Crystal & Symmetry & Case & Functional & Result \\
\hline
monoclinic AsLa₄PbTe₂ & P2/m & - & BLYP & electronic density of states near the Fermi level (within about 0.2 eV) 0.402 states/eV per atom \\
ilmenite-type CuO₃V & R3̄ & +4.5% uniaxial strain along [0001] & r²SCANh & calculated Eg (direct) 1.364 eV \\